Calculated properties

r²SCAN, against HSE06's band edges run on Bi2O2Te (bismuth oxytelluride) in I4/mmm, Sb atom occupying a Te lattice site (Sb_Te) finished: defect donor level below the conduction band edge = 0.18 eV, E_A − E_V = 0.12 eV, trap depth of the deepest defect level, relative to the nearest band edge = 0.12 eV
r2SCAN meta-GGA run on Ir2 O7 Sr2 in Fd-3m finished: enthalpy of formation = -1.7 eV per atom
r2SCAN meta-GGA run on Ag3CdIn in P21/m finished: shear modulus G = 26 GPa, modulus of elasticity in tension = 71 GPa
r2SCAN meta-GGA run on Sc3GaO6 in P1, neutral O vacancy finished: change in net spin moment caused by a single vacancy = 0.00 μB
r2SCAN meta-GGA run on fluorite ceria finished: bulk modulus = 192 GPa; vs expt.: bulk modulus 230 GPa (cerianite, powder, isothermal, K' assumed 4, diamond anvil cell XRD)
r²SCAN+rVV10 run on Ho4 Se3 in R-3m finished: average volume per atom = 25 Å³ per atom
r2SCAN meta-GGA run on Mg1 O2 Sr1 in Pnma, (302) slab finished: E_surf = 1.2 J/m2
HSE06 with spin-orbit coupling run on Bi2 Ca1 O5 in Pbca finished: difference between the direct and fundamental band gaps (HSE06+SOC) = 0.00 eV, SOC-induced band gap narrowing (HSE06) = -0.02 eV
r2SCAN meta-GGA run on fcc Ir in Fm-3m, no spin finished: enthalpy of formation = 0.0 eV per atom
r2SCAN meta-GGA run on B1 Fe2 Si2 Y2 in C2/m finished: maximum local magnetic moment = 1.15 μB, μ_0M = 0.00 T, absolute value of the spin polarization at E_F = 0.00 %, energy advantage of parallel spin alignment over the best alternative arrangement = -29 meV per magnetic atom
r²SCAN+rVV10 run on Ag1 In1 S4 Zn2 in I-4 finished: average volume per atom = 22 Å³ per atom
r2SCAN meta-GGA run on Mo1 Zn1 in Fd-3m, (111) slab finished: electron work function = 4.6 eV
r2SCAN meta-GGA run on Hf14 Nb1 O32 Zr1 in P1 finished: shear modulus G = 101 GPa, modulus of elasticity in tension = 261 GPa
HSE06 hybrid DFT run on Cu1 Hf1 S3 Tl1 in Cmcm finished: computed E_g = 1.8 eV
r2SCAN meta-GGA run on Ag4 Au1 Li4 in I4/mmm finished: magnetic moment per atom = 0.0 μB per atom
G0W0 from r²SCAN run on SrAu2Se2 in I41/amd, against: water finished: computed E_g (G0W0) = 2.81 eV
r2SCAN meta-GGA run on Al1 Be4 Cr1 in P-3m1, H in an interstitial position (H_i) finished: interstitial hydrogen binding energy = -0.94 eV, ΔV on adding one H atom = 2.3 Å³, Δμ_tot of the cell upon incorporation of a single H atom = 0.64 μB
r²SCAN+rVV10 run on I4 Mn1 Sn1 in C2/m finished: E_exf per unit area = 12.3 meV/Å^2, E_exf (no vdW term) = 2.04 meV/Å^2
GW (G0W0 from r²SCAN) run on As1 O3 Pr1 in P2_1/c, start: r²SCAN (remark: 4f levels left out) finished: computed E_g = 5.7 eV
r2SCAN meta-GGA run on C4 Hf1 Nb3 in Cmmm finished: density = 9.10 g/cm^3, decomposition energy ΔE_d (compound minus competing phases) = 2 meV/atom, cohesive energy of the solid = 7.77 eV per atom, DOS at the Fermi level = 0.35 per eV per atom
r2SCAN meta-GGA run on Ba2 Cu2 O3 in C2/m finished: shear modulus G = 18 GPa, modulus of elasticity in tension = 48 GPa
r2SCAN meta-GGA run on Cu4 Fe1 Se4 in I-42m, (105) slab finished: electron work function = 5.5 eV
r²SCAN+rVV10 run on AgCdGaS3 in Cm finished: bulk modulus = 67 GPa
an optimally tuned hybrid with spin-orbit coupling run on In2 O7 Ti2 in C2/m finished: computed E_g = 5.5 eV
r2SCAN meta-GGA run on BaNb2O6 (barium metaniobate) in Pbam, (010) slab finished: ionization potential = 5.7 eV
r2SCAN meta-GGA run on F9 K2 Nb3 in P-1 finished: bulk modulus = 19 GPa
r2SCAN meta-GGA run on RbGdMo2O8 (rubidium gadolinium bis(molybdate)) in Pbcn (remark: the magnetic order is undecided) finished: magnetic moment per atom = 0.0 μB per atom
r2SCAN meta-GGA run on Cu1 S1 Sb1 in Pnma finished: enthalpy of formation = -0.2 eV per atom
r2SCAN meta-GGA run on Te8 Ti5 in C2/m finished: density = 6.12 g/cm^3, decomposition energy ΔE_d (compound minus competing phases) = -9 meV/atom, cohesive energy of the solid = 4.05 eV per atom, DOS at the Fermi level = 0.36 per eV per atom
r2SCAN meta-GGA run on Al1 Sb3 Ti2 in P-4m2, (001) slab finished: E_surf = 0.8 J/m2
RPBE run on Cr3 Mg2 S8 Sc1 in R-3m, (0001) slab finished: *CO adsorption energy ΔE from RPBE = -0.56 eV, *H2O adsorption energy ΔE from RPBE = -1.04 eV, E_ads(CO) − E_ads(H2O) (RPBE) = 0.48 eV
r²SCAN+rVV10, against HSE06's band edges run on W(N3)6 (tungsten hexaazide) in P-3, H in an interstitial position (H_i) finished: trap depth of the deepest defect level, relative to the nearest band edge = 0.85 eV, defect donor level below the conduction band edge = 0.85 eV, E_A − E_V = 2.55 eV, ΔE_form(H_i, q = +1) at the VBM = -1.01 eV